Computed values

Compound  Case  Method  Remark  Removal energy of the most easily removed site found, with surface species providing any ligands [eV]
initially bare CoSi2(111), ending in a Si-Co-Si trilayer, after adsorbing 12.8 S per nm²  removal of one surface atom as SiS(g), 1.10 nm² cell  rev-vdW-DF2//r2SCAN+rVV10  not checked against measurements; a rebuilt layer, which a real surface needn't reach; an upper bound  2.65
GaN(10-10), with one NH2 on each top Ga and one H on each top N, after adsorbing 6.1 HF per nm²  removal of one surface atom as GaF3(g), 0.99 nm² cell  r2SCAN+rVV10  not checked against measurements; an upper bound  4.88
initially clean Ge(100)-p(2×2) with buckled dimers after adsorption of 3.1 I atoms per nm²  removal of one surface atom as GeI(g), surface area of 1.28 nm² per cell  RPBE//r2SCAN+rVV10  not checked against measurements; an upper bound  3.05
anatase TiO2(001) with 7.0 HF per nm² adsorbed on the clean surface  removal of one surface atom as H2O(g), surface area of 1.28 nm² per cell  HSE06//r2SCAN+rVV10  not checked against measurements; a rebuilt layer, which a real surface needn't reach; an upper bound; the starting surface has a lower form  0.88